Calculated properties

interstitial O at the 180° domain wall on (010) in polar orthorhombic (Pca21) HfO2, defect of charge -2 at (0, 0, 0.5) in paraelectric parent coordinates, one per 53 Å² of wall, tetragonal pattern unreversed, polar layers unshifted
functional: PBEsol on r2SCAN+rVV10 geometries
remark: not checked against measurements; the defect partly reverses its neighbours; the defect changes its form as the wall passes; uncorrected for its images' field, which can attract the wall
absolute value of the defect energy difference between the two domains: 0.001 eV